First-principles data

Compound  Space group  System  Theory  Remark  Result  measured
CdAsP  #24  temperature: 600, bands: hse06, carriers: electrons, doping: 19  perturbation theory (r²SCAN)  -  clamped-ion permittivity ε∞ used for AMSET transport calculations 11.0  -
Na4Li8Sn3Bi  Pm-3m  -  r²SCAN  -  difference in reflectivity between polarization directions at a wavelength of 633 nm 0 points; imaginary part of the interband dielectric function averaged over 800–2500 nm 10.1; mean absorption cross section per unit volume of a small sphere in water at wavelengths from 700 to 1350 nm 27.6 μm² per μm³; mean absorption cross section per unit volume of a small sphere in water at wavelengths from 400 to 700 nm 4.2 μm² per μm³  -
yttrium trichloride (YCl3)  #167  -  r²SCAN  -  electron DOS mass 2.38 m0; m*_DOS,h 8.60 m0; smallest vertical gap to the next band up among states near the conduction band edge 0.02 eV; minimum directional electron effective mass 1.12 m0; electron effective mass in the heaviest direction 1.20 m0; energy of the lowest opposite-spin conduction state above the conduction band minimum 0.00 eV  -
V2O5  P4/n  -  DD-r²SCANH  -  Eg^dir − Eg (DD-r2SCANH) 0.00 eV  -
α-LiFeO2-type lithium indate  -  -  ensemble Monte Carlo (on r²SCAN's valleys corrected by HSE06)  -  electron v_avg from x = 0 to 50 nm under an applied field of 300 kV/cm 1.61 10⁷ cm/s; electron vd (300 kV/cm) 1.69 10⁷ cm/s  -
ScTiH4  #123  -  r²SCAN+rVV10, from the Fermi surface  -  average Drude plasma frequency 1.49 eV  -
MgHg4Se5  #119  -  r²SCAN+rVV10  -  magnetic moment 0.0 μ_B/atom  -
HfW2O8  Cmmm  -  r²SCAN+rVV10  -  modulus of elasticity in shear 72 GPa; elastic modulus (E) 191 GPa  -
Cd2Se3S  #8  (111)-oriented surface  r²SCAN+rVV10  -  γ_surf 0.4 J m⁻²  -
B2AsP  #122  temperature: 300  Boltzmann equation in r²SCAN  -  r2SCAN direction-averaged lattice thermal conductivity κL at 300 K 258.6 W/mK; lattice thermal conductivity along the least conductive direction at 300 K (BTE, r2SCAN) 257.09 W/mK; κL anisotropy (max/min) at 300 K from the r²SCAN phonon BTE 1.02; mean relative spectral width of the phonon modes at 300 K from Boltzmann transport theory at the r²SCAN level 0.12 %; off-diagonal share of the lattice thermal conductivity at 300 K from r2SCAN Boltzmann transport 0.09 %  -
Ag4Au2Bi  #63  -  r²SCAN  -  root mean square Fermi velocity 8.87 10⁵ m/s; a-axis plasma frequency 5.61 eV; plasma frequency for light polarized along b 5.36 eV; c-axis plasma frequency 6.35 eV  -
Ni2(SeO3)F2  #62  temperature: 300  Boltzmann equation in PET-OMat, on a structure that the potential relaxed and DFT didn't  without scattering by spins  lattice thermal conductivity along the b axis at 300 K from the Boltzmann transport equation with a machine-learning potential 5.93 W/mK; κph ∥ c (300 K, BTE, ML potential) 4.72 W/mK  -
NaLi2YP2  #164  -  r²SCAN+rVV10  -  modulus of elasticity in shear 50 GPa; elastic modulus (E) 115 GPa  -
TiTa6MnFe8Sb8  #216  double counting: fixed, bands: r2scan, kelvin: 600  r²SCAN+DMFT at 600 K with a fixed double counting  with mostly assumed scattering  DMFT-calculated S²/ρ in the PM phase at 600 K 23.5 μW/(cm K²); electronic contribution to the thermal conductivity of the paramagnetic phase at 600 K (DMFT) 2.0 W/mK  -
rhodium ditelluride (RhTe2)  #166  -  r²SCAN  -  crystallographic density Dx 7.50 g/cc; energy above the convex hull of competing phases 77 meV atom⁻¹; cohesion energy 3.72 eV atom⁻¹; total density of states (TDOS) at EF 0.44 per eV per atom  RhTe2 (pyrite, Pa-3): density = 8.89 g/cm³ (polycrystal, X-ray density from lattice parameter)
Ba2AlPaO6  Fm-3m  -  r²SCAN  -  magnetic moment 0.0 μ_B/atom  -
TlBaPrSc2Se2S4  Cc  -  r²SCAN  -  modulus of elasticity in shear 25 GPa; elastic modulus (E) 65 GPa  -
ScSb3O6  #4  -  r²SCAN+rVV10  -  magnetic moment 0.0 μ_B/atom  -
Hf5Ge3C  #193  (10-10)-oriented surface  r²SCAN  -  γ_surf 1.8 J m⁻²  -
wurtzite magnesium monosulfide  #186  temperature: 300, grain: 20  Boltzmann equation in r²SCAN+rVV10  -  directionally averaged lattice thermal conductivity κL at 300 K from the r2SCAN phonon BTE 38.52 W/mK; lattice thermal conductivity along the least conductive direction at 300 K (BTE, r2SCAN) 37.75 W/mK; κL anisotropy (max/min) at 300 K from the r²SCAN phonon BTE 1.06; mean relative spectral width of the phonon modes at 300 K from Boltzmann transport theory at the r²SCAN level 0.67 %; off-diagonal share of the lattice thermal conductivity at 300 K from r2SCAN Boltzmann transport 0.20 %; average lattice thermal conductivity at 300 K for a grain size of 20 nm (r2SCAN+rVV10) 9.4 W/mK  -
Hf3Al2Ge2  #71  -  PBEsol  -  B0 127 GPa  -
Mg6ZrS8  #65  -  HSE06  -  magnetic moment 0.0 μ_B/atom  -
CsCoMn2O6  P-31m  -  r²SCAN+U  -  B0 70 GPa  -
MgHgTe2  #160  -  strained cells' levels (r²SCAN, without spin-orbit coupling)  -  electron deformation potential 4.2 eV  -
LiTiPtGa  #119  -  HSE06  -  magnetic moment 0.0 μ_B/atom  -
Pb4CuSe4Cl  #156  -  HSEsol  -  average volume per atom 27 Å3/atom  -
Sr3AuSn3  #12  -  r²SCAN  -  average volume per atom 31 Å3/atom  -
trinickel silicide (Ni3Si)  #194  -  r²SCAN  -  B0 240 GPa  -
BaFe2Ge2  #139  -  r²SCAN  -  modulus of elasticity in shear 35 GPa; elastic modulus (E) 85 GPa  -
gadolinium sesquioxide (Gd2O3)  #12  -  r²SCAN  the magnetic order is undecided  magnetic moment 0.0 μ_B/atom  -
VWSe2S2  #187  -  r²SCAN+rVV10  -  B0 52 GPa  -
Ag2Ti2VO6(PO4)  #33  -  r²SCAN+rVV10  -  magnetic moment 0.0 μ_B/atom  -